Simulation summary

Q: What does the RPA on formation and cohesion (on r2SCAN's orbitals) give for BaBeSiO4 (space group P6_3)?
A: The formation energy by the RPA is -3.24 eV per atom and the cohesive energy by the RPA is 6.00 eV per atom.

Q: What does r2SCAN+rVV10 give for BaSi2 (space group P4_332)?
A: The computed band gap is 0.15 eV.
In experiments on BaSi2 (orthorhombic), the band gap is 1.3 eV (polycrystal, resistivity vs temperature).

Task: estimate the r2SCAN+rVV10 result for ScAl4Bi4 (space group P2/m).
Answer: volume 25.6 Å³/atom

Q: What does r2SCAN+U give for CuNiCoFeO4 (space group Cm)?
A: The density is 6.00 g/cm³ and the energy above competing phases is 32 meV/atom.